Q: What does MACE-MPA-0 (machine-learned potential) give for monoclinic Al<sub>2</sub>GaIn<sub>5</sub>N<sub>8</sub> in Pm, #6?
A: The mixing enthalpy with respect to Pmc21 Ga<sub>3</sub>AlN<sub>4</sub> and Pmc21 In<sub>3</sub>AlN<sub>4</sub> is 8.568 meV per atom.